{"formula": "B5 Ni1 Ta3", "sg": "P-62m", "xc": "DFT-r2SCAN", "cell volume per atom [A^3/atom]": 9.8}
{"formula": "Au1 In1 Nb6", "sg": "Pm-3", "xc": "DFT-r2SCAN", "cell volume per atom [A^3/atom]": 18.2}
{"formula": "Te1 Zr2", "sg": "P63/mmc", "xc": "DFT-r2SCAN", "cell volume per atom [A^3/atom]": 24.6}
{"formula": "Ca1 N3 Ta4", "sg": "R-3m", "xc": "DFT-r2SCAN", "cell volume per atom [A^3/atom]": 13.4}